clean Si(001)-2×1, strained by +3.0% in its plane, neutral Al atom on Si's site, 2.51 nm² cell | r²SCAN+rVV10 (remark: a bare dimer is flat rather than buckled in some state; a structure isn't fully relaxed; on this stretched face a flat dimer may be lower; the reference has a trapped carrier, so it depends on that one's depth) | mean bond distance from Al in the top atomic layer to neighbouring host atoms 2.43 angstrom | mean Al–host bond length at a layer-3 site between the dimer rows 2.47 angstrom | average length of the Al–host bonds in the fourth atomic layer, in the trough between dimer rows 2.47 angstrom | average Al–host bond length, ninth atomic layer 2.45 angstrom